First-principles data

Formula, Symmetry, System, Functional, Result
Na4Be4AsP3, "I4mm, #107", -, HSE06, theoretical energy gap 2.18 eV
Hg2InAlI4, "P1, #1", ε_biax = +0.75% in the (001) plane, LDA, volume per atom 34.9 Å³ per atom
Zr2PdAu3, "P4mm, #99", -, OFR2, density of states within about 0.2 eV of the Fermi energy 0.409 states/eV per atom
Be2Si2P3As, "C2, #5", -, PBEsol, "speed of sound (shear waves, polycrystal) 4.774 km/s; Debye temperature from elastic constants 610.9 K"
Pd2In3, "P-3m1, #164", "under biaxial strain of -2.4% in the (0001) plane, other dimensions fixed", HSE06, theoretical energy gap 0.00 eV
Mo2Si, "I4/mcm, #140", "+3.6% shear, axes [100] and [001]", PET-OMAD-S (machine-learned potential), E_strain 7.793 meV atom⁻¹; σ_shear 4.912 GPa
Mg2AgInSe4, "I-42m, #121", -, PBEsol, volume per atom 26.7 Å³ per atom
PdGaAl, "F-43m, #216", -, PBEsol, Debye temperature from elastic constants 262.8 K
Cs2KMoCl6, Fm-3m, -, PBEsol, volume per atom 30.7 Å³ per atom
rutile-type IrO2, -, +2% strain applied along the [110] axis, PBEsol, electron-phonon coupling strength λ 0.159; average distance an electron travels between collisions at 300 K 15.38 nm
PbZn3S2Se2, "Cmm2, #35", -, PET-OMat-S (machine-learned potential), "polycrystalline shear modulus in the Voigt-Reuss-Hill approximation 15.30 GPa; Young's modulus E in the Hill approximation 40.79 GPa; Poisson's ratio ν_H in the Hill approximation 0.333; speed of sound (longitudinal, polycrystalline) 3.409 km/s; speed of sound (shear waves, polycrystal) 1.706 km/s; Debye temperature from elastic constants 195.7 K"
Y2Pt3AuAl2, P3m1, -, r2SCAN+rVV10, density of states within about 0.2 eV of the Fermi energy 0.513 states/eV per atom